1. the product complex of the gas-phase protolysis Ta(CH3O)3(OH)2 + H2O → Ta(CH3O)2(OH)3 + CH3OH, singlet: ωB97X-D3(BJ) Ta–O distance (bond broken in the reaction) 2.35 angstrom, Mayer bond order of the Ta–O bond broken in the reaction 0.31, H–O distance (bond broken in the reaction) 2.08 angstrom, Mayer bond order of the H–O bond broken in the reaction 0.03, d(Ta–O) for the bond formed by the reaction 2.01 angstrom, Mayer bond order for the tantalum–oxygen bond established in the course of the reaction 0.97
2. the gas-phase protolysis Ta(CH3O)2(CH3)Cl2 + CH3OH → Ta(CH3O)3Cl2 + CH4: ωB97X-D3(BJ) r(Ta–O) for the bond formed in the first product 1.86 angstrom, MBO of the newly formed Ta–O bond in product 1 1.19, Hirshfeld charge of Ta in the first product 0.79 e, d(H–C) of the new bond in the second product 1.10 angstrom, Mayer bond order of the second product's new hydrogen–carbon bond 1.00
3. the second transition state in the aqueous cleavage of the Ta-O bond of TaO(OH)2-OTaO(OH)2 (a cluster model of Ta2O5) by F⁻, no further explicit waters, etchant at 1 mol/L, a path on which the metal first binds the new group; at this point: Ta-O breaks: B3LYP-D4/C-PCM r(Ta–O_leaving) 3.196 angstrom, abs(ν_imag) 60 cm⁻¹
4. reaction of Ta(CH3)3(OH)Cl with H2O to form Ta(CH3)3(OH)2 and HCl in the gas phase: ωB97X-D3(BJ) r(Ta–O) for the bond formed in the first product 1.90 angstrom, MBO of the newly formed Ta–O bond in product 1 1.15, Hirshfeld charge of Ta in the first product 0.75 e, d(H–Cl) of the new bond in the second product 1.28 angstrom, Mayer bond order of the second product's new hydrogen–chlorine bond 0.99